Q: What does revTPSS give for a 2D sheet of InSbSSe$_{2}$ (P3m1, trigonal) (number of layers: 1) (remark: doubtful)?
A: The IP is 5.36 eV.

Q: What does DFT-LDA give for the (110) CaYAuGe surface (F$\bar{4}$3m, cubic) (thickness t = 5.0 Å)?
A: The IP is 3.07 eV.

Q: What does r2SCAN+D4 give for the (100) InGa$_{2}$AsSb$_{2}$ surface (Imm2, orthorhombic) (thickness t = 8.6 Å)?
A: The IP is 4.96 eV.

Q: What does GGA-PBEsol give for a (110) surface slab of Cs$_{2}$CrF$_{6}$ (around 13 angstroms thick, outermost fluorine swapped out for hydrogen) (remark: doubtful: the smearing may have much effect on the result)?
A: The IP is 5.04 eV.

Task: estimate the r2SCAN+rVV10 result for the (001) ScBiO$_{3}$ surface (P2$_{1}$/c, monoclinic) (thickness t = 15.0 Å).
Answer: IP 5.63 eV

Task: estimate the HSE result for the (010) BaYNO surface (Pca2$_{1}$, orthorhombic) (thickness t = 8.4 Å).
Answer: IP 2.60 eV

Task: estimate the BEEF-vdW result for the (010) face of Cu2CdGeSSe3 (Cm) (12.0 Å film).
Answer: IP 5.55 eV

Q: What does r²SCAN give for a (11-20) film of LiCeCu2P2 (about 8 Å thick, with La for the outermost Ce)?
A: The IP is 3.24 eV.